Task: estimate the DFT-PBEsol result for MgY₃Al₂ (P4/mmm).
Answer: elastic constant C33 73.49 GPa, elastic constant C44 64.47 GPa, Poisson's ratio (Hill average) 0.253, longitudinal speed of sound in a polycrystal 5.133 km/s, transverse speed of sound in a polycrystal 2.950 km/s and elastic Debye temperature 338.8 K